According to PBEsol, 2H-LiNbS₂ (space group No. 194) (-3.6% uniaxial strain parallel to [11-20]) has a lowest zone-centre optic mode frequency (negative when imaginary) of 61.09 1/cm.
At the PBEsol level, RbCaInP₂ (space group No. 115) (biaxially strained by +2.4% in the (001) plane, cell otherwise fixed) shows a lowest zone-centre optic mode frequency (negative when imaginary) of 41.36 1/cm.